## PtNi₃ in C2/m, (100) face, t_film = 8.5 Å
PBE results
γ_surf: 1.77 J/m²

## ordered Sn₀.₅Ge₀.₅O₂ in I4₁/a
B3LYP results
theoretical width of the largest electronic gap close to EF: 2.851 eV
theoretical energy gap between occupied and unoccupied states: 2.851 eV

## HfZrGa in Ima2
PBEsol results
formation energy per atom: -0.47 eV/atom

## TaWTe₄ in P-6m2, neutral Te vacancy (V_Te) (next to 3 Ta), supercell size: 24 atoms
rev-vdW-DF2 results
average outward relaxation of the first-neighbor shell around the defect: -0.219 Å
greatest distance moved by any host atom: 0.274 Å

## delafossite copper indium oxide, (11-20) face, t_film = 5.0 Å
PBEsol results
ionization potential: 4.68 eV

## CaZrNP in R3m, (11-20) face, t_film = 3.5 Å
BLYP results
electron affinity χ: 2.08 eV

## In3GaSe4 in Pm
PBE+D3(BJ) results
a: 6.870 Å
b lattice parameter: 3.960 Å
c lattice constant: 8.517 Å
calculated density: 5.437 g/cm³
average nearest-neighbor distance ⟨dNN⟩: 2.587 Å
lattice angle β of the conventional cell: 105.8 degrees

## HP3-silicon disulfide, (110) face, t_film = 12.0 Å
PBEsol+D3(BJ) results
electron affinity χ: 4.34 eV